MACE-MPA-0 (machine-learned potential) predicts that PdPtGeSi (P4mm) has a V/N of 15.2 Å^3/atom.

rev-vdW-DF2 predicts that BiSeBr (bismuth selenide bromide) (Pnma) (remark: doubtful: it relaxed to a cell whose proportions differ from the given one's by over 8%) has a V/N of 30.9 Å^3/atom.

PET-MAD-S 1.6 (machine-learned potential) gives Al2InGa3P6 (Cm) a V/N of 21.4 Å^3/atom.

SevenNet-0 (machine-learned potential) predicts that ordered GaAs0.25Sb0.75 (Cm) has a V/N of 28.4 Å^3/atom.